formula & space group & case & functional & remark & EA [eV] & observed \\
\hline
Hg1 Se1 & - & (110)-oriented slab, ~9 Å thick & LDA & - & 4.83 & - \\
ordered Ga0.2Al0.8As(100) surface & I-4 & film 9.0 angstroms in thickness & PBEsol & - & 4.39 & - \\
GeSc2SeTe3 & Imm2 & (100) surface, 14.3 Å film & PBEsol & - & 4.37 & - \\
AlSb & F-43m & (110) surface, 8.7 Å film & HSE06 & doubtful: the step to a band edge, which was taken from another method's bands, may not hold here & 3.93 & electron affinity = 3.65 eV (single crystal, (110) face, photoelectric threshold minus gap) \\